{"compound": "Ti3ZrO8", "space_group": "Amm2", "method": "mBJ", "theoretical E_g [eV]": 3.71}
{"compound": "Li4Fe4S4TeSe3", "space_group": "P3m1", "method": "DFT (PBE)", "volume per atom [Å³/atom]": 19.0}
{"compound": "CrP", "space_group": "P63/mmc", "system": "(11-20) surface, 6.0 Å film", "method": "DFT (PBE)", "remark": "doubtful", "near-Fermi-level density of states (DOS, window half-width ≈ 0.2 eV) [states/eV per atom]": 0.997}
{"compound": "zirconium oxysulfide", "space_group": "P3m1", "system": "two-dimensional structure, 2-layer", "method": "rev-vdW-DF2", "mean NN distance [angstrom]": 2.281, "out-of-plane distance between the outermost atoms [angstrom]": 7.665, "average interlayer spacing [angstrom]": 5.234}
{"compound": "hafnium oxide (100) surface", "space_group": "P4_2/nmc", "system": "8.9 Å thick", "method": "AM05", "remark": "doubtful: it includes the strain energy of another functional's geometry", "surface energy σ [J/m²]": 1.58}
{"compound": "FeTaSe4", "space_group": "Cm", "system": "two-dimensional structure, 1L", "method": "PBE+D3(BJ)", "mean NN distance [angstrom]": 2.444, "out-of-plane distance between the outermost atoms [angstrom]": 3.378, "cell length a [angstrom]": 3.385, "b lattice parameter [angstrom]": 5.589}
{"compound": "CePd2Ga2", "space_group": "P4/nmm", "method": "DFT (r2SCAN)", "total magnetic moment per atom [μB per atom]": 0.20}
{"compound": "ZnSb2O4", "space_group": "P42/mbc", "system": "Al substituting for Zn, 1 in 4", "method": "DFT (PBE)", "ΔE_sub [eV]": -2.66}
{"compound": "LiCaSb", "space_group": "P4/nmm", "system": "neutral Ca self-interstitial, +1% biaxial strain in the (001) plane of the ordered structure, 24-atom supercell, referenced to the pure elements", "method": "DFT (PBE)", "remark": "doubtful: it includes the strain energy of another functional's geometry", "defect formation enthalpy ΔH_f [eV]": 3.11}
{"compound": "Fe3Co", "space_group": "Cmmm", "method": "DFT (PBEsol)", "volume per atom [Å³/atom]": 10.9}
{"compound": "K2Au3 (100) surface", "space_group": "Immm", "system": "9.7 Å thick", "method": "DFT (r2SCAN)", "theoretical E_g [eV]": 0.00}
{"compound": "TiMoN2 (10-10) surface", "space_group": "P-3m1", "system": "9.8 Å thick", "method": "DFT (PBEsol)", "near-Fermi-level density of states (DOS, window half-width ≈ 0.2 eV) [states/eV per atom]": 0.445}